Task: estimate the r²SCAN result for LaNiBN in P4/nmm.
Answer: interband contribution to ε2 at 3 eV 8.9 and interband contribution to ε2 at 5 eV 4.8

Task: estimate the r2SCAN+rVV10 result for Cs2CdI2Cl2 in I4/mmm.
Answer: magnitude of e²qQ/h at the Cl site 21.6 MHz and highest pure quadrupole resonance frequency of chlorine 10.8 MHz

Task: estimate the r²SCAN result for K2CdPu3O12 in P2/c.
Answer: calculated E_gap 1.2 eV

Task: estimate the r²SCAN result for Y4Ga5Si2 in P2/m.
Answer: real part ε1 of the complex permittivity for 633 nm light 1.7 and absorptive part ε2 of the complex permittivity for 633 nm light 18

Q: What does r²SCAN give for ordered Y3SiSe1.5S0.5 in C2/m?
A: The avg. Bader charge (Y) is 1.75 e, the avg. Bader charge (Si) is -2.16 e, the avg. Bader charge (Se) is -1.52 e and the avg. Bader charge (S) is -1.62 e.

Task: estimate the r²SCAN result for Hf4Al2CN in P-3m1.
Answer: average QTAIM atomic volume of Hf 14.3 Å^3, average QTAIM atomic volume of Al 22.9 Å^3, average QTAIM atomic volume of C 13.4 Å^3 and average QTAIM atomic volume of N 11.9 Å^3

Q: What does r²SCAN give for La2Mn3IrSi4 in P-4m2?
A: The total spin magnetic moment with spin-orbit coupling is 3.60 μB per formula unit.

Task: estimate the r²SCAN result for ScPd4Sb in C2/m.
Answer: D(EF) with spin-orbit interaction 0.38 per eV per atom

Q: What does r²SCAN give for CaPd6Pt6 in Immm?
A: The calculated band gap including spin-orbit coupling is 0.00 eV.

Task: estimate the r²SCAN result for FeCo6Ga in P-6m2.
Answer: 3d-projected local density of states at the Fermi level per eV per iron atom 0.57, 3d-projected local density of states at the Fermi level per eV per cobalt atom 0.94, 4s-projected local density of states at the Fermi level per eV per gallium atom 0.039 and 4p-projected local density of states at the Fermi level per eV per gallium atom 0.30

Q: What does r²SCAN give for Ca3Be2TiSi2As6O20 in P-3c1?
A: The Be–O nearest-neighbor distance is 1.56 Å, the Si–O nearest-neighbor distance is 1.57 Å, the As–O nearest-neighbor distance is 1.76 Å, the Ti–O nearest-neighbor distance is 1.96 Å and the Ca–O nearest-neighbor distance is 2.42 Å.

Q: What does r2SCAN+rVV10 shifted to the HSE06 gap give for C6H14ClGdN10O7 in P-1?
A: The n(589 nm) at 35° from c is 1.60, the refractive index at 589 nm in a direction 34° from the a axis is 1.68 and the n (λ = 589 nm, E at 31° to b) is 1.76.

Q: What does r²SCAN give for SrHo2S4 in Pnma?
A: The electron DOS mass mde is 0.59 mₑ, the electron effective density of states (Nc) at 300 K is 1.1e+19 cm⁻³, the ΔE to next CB is 0.29 eV, the hole effective mass mh* is 0.97 mₑ, the valence-band density-of-states effective mass is 1.4 mₑ and the Nv at 300 K is 4.2e+19 cm⁻³.

Task: estimate the r²SCAN result for BaZn(CO3)F2 in P6_3/m.
Answer: bandgap pressure coefficient αP 64.8 meV/GPa, calculated bandgap volume deformation potential αV -4.28 eV, calculated hydrostatic deformation potential of the lowest direct gap (dE/d ln V) -4.03 eV and inverse volume compressibility 66.0 GPa

Q: What does r²SCAN give for TiCoSi in P-62m?
A: The avg. Bader charge (Ti) is 1.42 e, the avg. Bader charge (Co) is -1.09 e and the avg. Bader charge (Si) is -0.32 e.

Q: What does r2SCAN+rVV10 give for Cd2Cl3F in C2/m?
A: The m*e (∥ layers) is 0.42 mₑ, the electron DOS mass mde is 0.43 mₑ, the electron effective density of states (Nc) at 300 K is 7.1e+18 cm⁻³, the ΔE to next CB is 1.19 eV, the hole effective mass mh* is 3.5 mₑ and the mh* (∥ layers) is 3.6 mₑ.